Calculated properties

GeO4Sn (P-42_1m, tetragonal) by rigid-ion Morse (force field) => bulk modulus 244 GPa
GaAlN2 (P3m1) by hybrid DFT (HSE06) => calculated smallest direct gap 3.720 eV
yttrium scandium aluminum oxide (Y2ScAlO6) (P-6m2, hexagonal), biaxial ε∥ = +0.5%, (0001) plane by MACE-MPA-0 (machine-learned potential) => energy relative to the unstrained cell 0.407 meV/atom, mean in-plane stress, positive in tension 1.000 GPa
magnesium chromium fluoride (MgCr2F10) (C2, monoclinic) by DFT (r2SCAN) => net magnetic moment 0.00 μB per atom
zinc gallium sulfide (ZnGa2S4) (Aem2, orthorhombic) by DFT (PBE) => formation energy -0.73 eV per atom
NiAs-type MgTe (P63/mmc), +1% biaxial strain in the (10-10) plane by HSE06@PBE => calculated band gap 1.55 eV [measured: unstrained MgTe (zincblende, F-43m): band gap 3.4 eV (direct, low temperature)]
PdNi7Si8 (Pm), -1% biaxial strain in the (010) plane by MACE-MPA-0 (machine-learned potential) => energy relative to the unstrained cell 0.974 meV/atom, mean in-plane stress, positive in tension -1.223 GPa
zinc-blende BP by DFT (r2SCAN) => calculated band gap 1.40 eV [measured: band gap 2.0 eV (adamantine, 300 K)]